With mBJ, we obtain for ordered CdS0.8Se0.2 (#160) (at 2 GPa) a directionally averaged hole effective mass (harmonic mean) of 0.601 m₀. With DFT-PBEsol, we obtain for Ta3Sn (#221) (remark: doubtful) a mean Fermi speed of 3.091 10⁵ m/s. With PBE0@PBE, we obtain for Al2PAs (R3m) (-1% biaxial strain in the (0001) plane) a theoretical direct gap Eg,dir of 3.612 eV. Calculations on CsCl-type RuSi (Pm-3m) with DFT-PBEsol yield a cell volume per atom of 12.3 Å³/atom. With r2SCAN+D3(BJ)-ATM, we obtain for LiAuO (#139) a cell volume per atom of 13.2 Å³/atom. With MS2, we obtain for MgCdGa2Al2O8 (#44) (-1% uniaxial strain along [100]) a directionally averaged hole effective mass (harmonic mean) of 1.773 m₀. Calculations on GaAl2As3 (#119) (+1% biaxial strain in the (001) plane) with DFT-PBE yield an εzz (z normal to the (001) plane) of -0.925 %. Calculations on Zn3GaAlO6 (#160) (-3% uniaxial strain along [0001]) with SevenNet-0 (machine-learned potential) yield a cell volume per atom of 11.1 Å³/atom. With DFT-r2SCAN, we obtain for LiBaLaTeO6 (#216) (at 8 GPa) a cell volume per atom of 12.1 Å³/atom. Calculations on TiV2NbO8 (Cmm2) (+1.12% shear strain between [001] and [100]) with DFT-PBEsol yield a mean nearest-neighbour (NN) spacing of 1.909 Å, a shortest bond length from V to its first coordination sphere of 1.849 Å and a maximum distance from V to its first-shell neighbors of 2.028 Å. Calculations on BaHgO2 (#166) with MACE-MPA-0 (machine-learned potential) yield a formation energy of -1.74 eV per atom. With HSE06@PBE, we obtain for Ge3Si3N8 (P-6) (-1% uniaxial strain along [11-20]) a theoretical direct gap Eg,dir of 4.807 eV. With rev-vdW-DF2, we obtain for manganese(II) bromide (#166) (remark: not the ground state) a net spin moment of 1.67 μB per atom. With DFT-PBEsol, we obtain for VTiSi (#216) a net spin moment of 1.14 μB per atom. With DFT-r2SCAN, we obtain for Fe2Tl (#65) (remark: not the ground state) a net spin moment of 0.00 μB per atom. Calculations on Si3CO8 (#5) with SevenNet-0 (machine-learned potential) yield a cell volume per atom of 12.4 Å³/atom. With PET-MAD-S 1.6 (machine-learned potential), we obtain for Si5GeN8 (Pm) (-2.4% uniaxial strain along [010]) a cell volume per atom of 10.5 Å³/atom. Measurements on CsH (Fm-3m) find a band gap of 4.4 eV (at zero pressure). With PBE0, we obtain for CsCl-type cesium hydride (#221) (+0.75% shear strain between [110] and [001]) a theoretical electronic band gap of 4.17 eV. With DFT-PBEsol, we obtain for ordered Sn0.5Ge0.5 (#24) (-2.4% biaxial strain in the (001) plane, other dimensions held) a mean nearest-neighbour (NN) spacing of 2.535 Å, a shortest bond length from Sn to its first coordination sphere of 2.589 Å and a maximum distance from Sn to its first-shell neighbors of 2.745 Å. With DFT-PBEsol, we obtain for InAl5Sb6 (#21) (+3.6% uniaxial strain along [100]) a cell volume per atom of 30.5 Å³/atom. When SiC (F-43m) is measured, the Poisson's ratio is 0.16 (β, cubic, polycrystal, CVD material), the microindentation hardness is 25.5 GPa (β), the longitudinal speed of sound is 11.2 km/s (cubic) and the Debye temperature is 1200 K (3C, quoted as acoustic-phonon Debye temperature, approximate). When SiC (phase not stated) is measured, the transverse speed of sound is 7700 m/s (ceramic, hot-pressed). With DFT-PBE, we obtain for 3C-silicon carbide (#216) a polycrystalline Poisson's ratio ν (Hill average) of 0.163, a Vickers hardness HV from an empirical formula of 27.89 GPa, an aggregate compressional wave velocity VP of 12.07 km/s, a transverse wave speed cT in a polycrystalline solid of 7.657 km/s and a Debye temperature derived from elastic moduli of 1143 K. Calculations on TaSbO5 (#107) with SevenNet-0 (machine-learned potential) (remark: without LO-TO splitting) yield a top zone-centre optical mode of 996 cm-1. Calculations on ScInAlN3 (#156) with DFT-PBEsol (remark: doubtful) yield a directionally averaged hole effective mass (harmonic mean) of 0.697 m₀. With PBE+D3(BJ), we obtain for WMoSe2Te2 (#11) a DOS within ~0.4 eV of EF of 0.321 states/eV per atom. Calculations on TaNbW2Se8 (#25) (-3.6% biaxial strain in the (010) plane) with SCAN yield a DOS within ~0.4 eV of EF of 0.369 states/eV per atom. With PET-OMat-S (machine-learned potential), we obtain for Cu2MnGaTe4 (#82) (-0.8% biaxial strain in the (001) plane) a cell volume per atom of 27.7 Å³/atom. Calculations on TaMoC2 (#166) (at 9 GPa) with DFT-PBE yield a unit-cell parameter a of 3.108 Å, a cell parameter along the c axis of 15.14 Å, a volumetric mass density of 11.83 g/cm^3 and a mean nearest-neighbour (NN) spacing of 2.193 Å. With PW91, we obtain for lithium calcium germanate (#121) (-1% biaxial strain in the (001) plane) a me* of 0.48 m₀. With HSE06@PBE, we obtain for ordered Ba0.5Sr0.5F2 (#166) a theoretical electronic band gap of 8.86 eV. In the lab, RuZr (Pm-3m) shows a formation enthalpy of -150 kJ/mol (calorimetry). With DFT-PBEsol, we obtain for CsCl-type RuZr (remark: doubtful: it includes the strain energy of another functional's geometry) a formation energy of -0.65 eV per atom. With PBE0, we obtain for KO4I (#216) a theoretical electronic band gap of 4.51 eV. Calculations on YScInN3 (P3m1) (+3% biaxial strain in the (0001) plane) with DFT-PBE yield a cell volume per atom of 13.6 Å³/atom.